1. bare TiN(100) surface, reaction AlH3(NMe3) → AlH2(NMe3)* + H* (AlH3(NMe3) = trihydrido(trimethylamine)aluminium), lateral cell area 1.16 nm², under 10 Pa of gas: transition-state theory on r2SCAN+rVV10 (remark: this method missed its lab check on sticking probabilities; its electronic state is in doubt; the product can fall back, so it assumes a further step that takes 1 s; with estimated vibrations) log10 of the net rate per site in s⁻¹ at 150 °C, ignoring competing reactions -10.8, log10 of the net rate per site in s⁻¹ at 250 °C, ignoring competing reactions -8.8, log10 of the net rate per site in s⁻¹ at 350 °C, ignoring competing reactions -7.5, log10 of the net rate per site in s⁻¹ at 450 °C, ignoring competing reactions -6.6
2. bare Ru(0001), reaction Si(OH)(OtBu)3 → C12H27O4Si* + H* (by O-H scission; Si(OH)(OtBu)3 = tris(tert-butoxy)(hydroxy)silane) at a full inhibitor layer of aniline (bound by aniline → C6H6N* + ½ H2; 1.9 per nm²), 1.57 nm² cell, gas at 10 Pa: transition-state theory on r2SCAN+rVV10 (remark: not checked against measurements; assumes that the H is carried off; with estimated vibrations) log10 of the net rate per site in s⁻¹ at 150 °C, ignoring competing reactions 4.2, log10 of the net rate per site in s⁻¹ at 250 °C, ignoring competing reactions 4.1, log10 of the net rate per site in s⁻¹ at 350 °C, ignoring competing reactions 4.1
3. Cu(111) (clean surface), reaction [C4H10O3P]* + HfI4 → I* + [C4H10O3P]HfI3* at a full inhibitor layer of butylphosphonic acid (bound by BuPO3H2 → PC4H10O3* + ½ H2; 5.4 per nm²), less one molecule per cell,, lateral cell area 1.48 nm², under 10 Pa of gas: transition-state theory on rev-vdW-DF2//r2SCAN+rVV10 (remark: not checked against measurements; a lower path may exist; from a constrained structure, not a true saddle; the reference layer relaxed to a lower form; the top may be a constrained point on the way into the layer; with estimated vibrations) log10 of the net rate per site in s⁻¹ at 150 °C, ignoring competing reactions -26.7, log10 of the net rate per site in s⁻¹ at 250 °C, ignoring competing reactions -21.8, log10 of the net rate per site in s⁻¹ at 350 °C, ignoring competing reactions -18.5
4. amorphous SiO2 film surface with an areal OH density of 4.1/nm², reaction CoCp(CO)2 → Co(C5H5)(CO)* + CO (CoCp(CO)2 = dicarbonyl(cyclopentadienyl)cobalt) at a full inhibitor layer of bis(dimethylamino)dimethylsilane (bound by SiMe2(NMe2)2 + H* → SiC4H12N* + C2H7N; 2.1 per nm²), lateral cell area 1.45 nm², under 10 Pa of gas: transition-state theory on rev-vdW-DF2//r2SCAN+rVV10 (remark: not checked against measurements; its electronic state is in doubt; one patch of a glass that a learned potential made; the slab has a lower form; with estimated vibrations) log10 of the net rate per site in s⁻¹ at 150 °C, ignoring competing reactions -22.0, log10 of the net rate per site in s⁻¹ at 250 °C, ignoring competing reactions -17.9, log10 of the net rate per site in s⁻¹ at 350 °C, ignoring competing reactions -15.0